r²SCAN+rVV10 predicts that In2PoS4 (space group #87) has a density-of-states mass of conduction electrons of 0.83 mₑ, a conduction band effective density of states Nc at room temperature of 1.9e+19 cm⁻³, an energy difference between the first and second conduction bands of 0.97 eV, a hole effective mass of 1.9 mₑ, a mh* (DOS) of 4.9 mₑ and an effective DOS Nv (T = 300 K) of 2.7e+20 cm⁻³.

r²SCAN+U+rVV10 gives Rb2WBr6 (space group C2/m) a density-of-states mass of conduction electrons of 3.5 mₑ, a conduction band effective density of states Nc at room temperature of 1.6e+20 cm⁻³, an energy offset of the next same-spin conduction band of 0.99 eV, a hole effective mass of 3.4 mₑ, a mh* (DOS) of 2.9 mₑ and an effective DOS Nv (T = 300 K) of 1.2e+20 cm⁻³.

r²SCAN+rVV10 gives potassium lanthanum scandium selenide (K3La2ScSe6) (space group #12) a density-of-states mass of conduction electrons of 1.4 mₑ, a conduction band effective density of states Nc at room temperature of 4e+19 cm⁻³, an energy difference between the first and second conduction bands of 0.21 eV, a hole effective mass of 1.0 mₑ, a mh* (DOS) of 1.7 mₑ and an effective DOS Nv (T = 300 K) of 5.5e+19 cm⁻³.

r2SCAN meta-GGA predicts that KPtIO6 (space group #149) has a density-of-states mass of conduction electrons of 7.0 mₑ, a conduction band effective density of states Nc at room temperature of 4.6e+20 cm⁻³, an energy difference between the first and second conduction bands of 0.54 eV, a hole effective mass of 12 mₑ, a mh* (DOS) of 24 mₑ and an effective DOS Nv (T = 300 K) of 3e+21 cm⁻³.

r2SCAN meta-GGA predicts that RbY(SeO3)Cl2 (space group #2) has a density-of-states mass of conduction electrons of 8.6 mₑ, a conduction band effective density of states Nc at room temperature of 6.4e+20 cm⁻³, an energy difference between the first and second conduction bands of 0.00 eV, a hole effective mass of 7.9 mₑ, a mh* (DOS) of 7.0 mₑ and an effective DOS Nv (T = 300 K) of 4.6e+20 cm⁻³.

r2SCAN meta-GGA predicts that rubidium gadolinium copper sulfide (Rb2Gd4Cu4S9) (space group #12) has a density-of-states mass of conduction electrons of 1.5 mₑ, a conduction band effective density of states Nc at room temperature of 4.5e+19 cm⁻³, an energy offset of the next same-spin conduction band of 0.62 eV, a hole effective mass of 1.6 mₑ, a mh* (DOS) of 2.0 mₑ and an effective DOS Nv (T = 300 K) of 7e+19 cm⁻³.

r²SCAN+rVV10 gives C17H14ClNO2 (space group #2) a density-of-states mass of conduction electrons of 4.1 mₑ, a conduction band effective density of states Nc at room temperature of 2e+20 cm⁻³, an energy difference between the first and second conduction bands of 0.10 eV, a hole effective mass of 31 mₑ, a mh* (DOS) of 9.3 mₑ and an effective DOS Nv (T = 300 K) of 7.1e+20 cm⁻³.

r2SCAN meta-GGA gives sodium barium copper hydride (NaBa2CuH6) (space group #225) a density-of-states mass of conduction electrons of 1.1 mₑ, a conduction band effective density of states Nc at room temperature of 2.9e+19 cm⁻³, an energy difference between the first and second conduction bands of 0.07 eV, a hole effective mass of 0.44 mₑ, a mh* (DOS) of 0.86 mₑ and an effective DOS Nv (T = 300 K) of 2e+19 cm⁻³.

r²SCAN+rVV10 gives SnF2 (space group Cc) a density-of-states mass of conduction electrons of 0.81 mₑ, a conduction band effective density of states Nc at room temperature of 1.8e+19 cm⁻³, an energy difference between the first and second conduction bands of 0.69 eV, a hole effective mass of 1.3 mₑ, a mh* (DOS) of 2.4 mₑ and an effective DOS Nv (T = 300 K) of 9.4e+19 cm⁻³.

r²SCAN+rVV10 predicts that C5H7CdCl2N3O3 (space group #2) has a density-of-states mass of conduction electrons of 9.8 mₑ, a conduction band effective density of states Nc at room temperature of 7.7e+20 cm⁻³, an energy difference between the first and second conduction bands of 0.09 eV, a hole effective mass of 5.9 mₑ, a mh* (DOS) of 8.8 mₑ and an effective DOS Nv (T = 300 K) of 6.6e+20 cm⁻³.

r²SCAN+rVV10 gives sodium lead cerium selenide (Na2PbCeSe4) (space group #10) a density-of-states mass of conduction electrons of 31 mₑ, a conduction band effective density of states Nc at room temperature of 4.3e+21 cm⁻³, an energy difference between the first and second conduction bands of 0.00 eV, a hole effective mass of 1.1 mₑ, a mh* (DOS) of 2.3 mₑ and an effective DOS Nv (T = 300 K) of 8.8e+19 cm⁻³.

r²SCAN+rVV10 predicts that Sb2Se3 (antimony(III) selenide) (space group #167) has a density-of-states mass of conduction electrons of 0.90 mₑ, a conduction band effective density of states Nc at room temperature of 2.1e+19 cm⁻³, an energy difference between the first and second conduction bands of 0.42 eV, a hole effective mass of 0.15 mₑ, a mh* (DOS) of 0.25 mₑ and an effective DOS Nv (T = 300 K) of 3.2e+18 cm⁻³.

r2SCAN meta-GGA predicts that barium copper indium phosphide (BaCuInP2) (space group #12) has a density-of-states mass of conduction electrons of 0.59 mₑ, a conduction band effective density of states Nc at room temperature of 1.1e+19 cm⁻³, an energy difference between the first and second conduction bands of 0.13 eV, a hole effective mass of 0.60 mₑ, a mh* (DOS) of 1.2 mₑ and an effective DOS Nv (T = 300 K) of 3.5e+19 cm⁻³.

r2SCAN meta-GGA predicts that Ag2Cr2O7 (silver bichromate) (space group #2) has a density-of-states mass of conduction electrons of 6.0 mₑ, a conduction band effective density of states Nc at room temperature of 3.7e+20 cm⁻³, an energy difference between the first and second conduction bands of 0.03 eV, a hole effective mass of 5.5 mₑ, a mh* (DOS) of 6.5 mₑ and an effective DOS Nv (T = 300 K) of 4.2e+20 cm⁻³.

r2SCAN meta-GGA predicts that AgCuAl2O4 (space group P-6m2) has a density-of-states mass of conduction electrons of 0.98 mₑ, a conduction band effective density of states Nc at room temperature of 2.4e+19 cm⁻³, an energy difference between the first and second conduction bands of 1.83 eV, a hole effective mass of 3.5 mₑ, a mh* (DOS) of 13 mₑ and an effective DOS Nv (T = 300 K) of 1.1e+21 cm⁻³.

r2SCAN meta-GGA gives sodium gadolinium titanium oxide (NaGdTiO4) (space group #57) a density-of-states mass of conduction electrons of 2.2 mₑ, a conduction band effective density of states Nc at room temperature of 8.3e+19 cm⁻³, an energy offset of the next same-spin conduction band of 0.01 eV, a hole effective mass of 6.0 mₑ, a mh* (DOS) of 8.5 mₑ and an effective DOS Nv (T = 300 K) of 6.2e+20 cm⁻³.